Calculated properties

HSE06+D3(BJ) gives Zr2Pt2Se7Te (space group P3m1) (remark: without LO-TO splitting) an ω_max(Γ) of 279 cm⁻¹.

AM05 gives GaAlBP3 (space group P3m1) (+1.5% biaxial strain in the (0001) plane) a calculated smallest direct gap of 1.001 eV.

PET-MAD-S 1.6 (machine-learned potential) gives RuMo2Al (space group Ama2) a volume per atom of 14.9 Å3/atom.

r²SCAN gives ilmenite-type MgGeO3 (-1.5% biaxial strain in the (10-10) plane) a min. optical phonon freq. at Γ (imag. as negative) of 209.4 cm⁻¹.